Compound  Symmetry  Functional  Bulk modulus [GPa]
Ti₄VC₅  I4/m  r2SCAN  275